Calculated properties

tetragonal La4Cu4O4Se3S (P4mm) by r2SCAN meta-GGA → largest longitudinal e 0.10 C/m², largest longitudinal d 1.1 pC/N, largest shear d 2.4 pC/N, size of hydrostatic d 0.7 pC/N, largest longitudinal g 6.6 mV m/N, largest thickness coupling k2 0.0 %
trigonal ordered ZnSe0.8S0.2 (P3m1) by r2SCAN meta-GGA → largest longitudinal e 0.08 C/m², largest longitudinal d 1.3 pC/N, largest shear d 2.3 pC/N, size of hydrostatic d 0.5 pC/N, largest longitudinal g 15.9 mV m/N, largest thickness coupling k2 0.1 %
monoclinic Ag3GeF7 (Cm) by r2SCAN meta-GGA → largest longitudinal e 0.61 C/m², largest thickness coupling k2 6.9 %, largest clamped film e31f 1.40 C/m²
wurtsalt ZnZrN2 (P3m1) by r2SCAN meta-GGA → largest longitudinal e 2.28 C/m², largest longitudinal d 11.9 pC/N, largest shear d 23.3 pC/N, size of hydrostatic d 0.7 pC/N, largest longitudinal g 30.0 mV m/N, largest thickness coupling k2 3.7 %
CaAlSiH (P3m1) by r2SCAN meta-GGA → largest longitudinal e 1.03 C/m², largest longitudinal d 16.3 pC/N, largest shear d 16.0 pC/N, size of hydrostatic d 12.5 pC/N, largest longitudinal g 80.1 mV m/N, largest thickness coupling k2 7.6 %
monoclinic Sr2VO3(PO4) (Cm) by r2SCAN meta-GGA → largest longitudinal e 0.11 C/m², size of hydrostatic d 1.8 pC/N, largest thickness coupling k2 0.2 %, largest clamped film e31f 0.16 C/m², largest harvesting figure 0.41 GPa
TlP5 (Pmc21) by r2SCAN meta-GGA → largest longitudinal e 0.28 C/m², largest longitudinal d 7.2 pC/N, largest shear d 13.4 pC/N, size of hydrostatic d 0.2 pC/N, largest longitudinal g 55.6 mV m/N, largest shear thickness coupling k2 1.7 %
AgAuAl2O4 (P-6m2) by r2SCAN meta-GGA → largest longitudinal e 0.04 C/m², largest longitudinal d 0.2 pC/N, largest shear d 0.4 pC/N, size of hydrostatic d 0.0 pC/N, largest longitudinal g 1.7 mV m/N, largest thickness coupling k2 0.0 %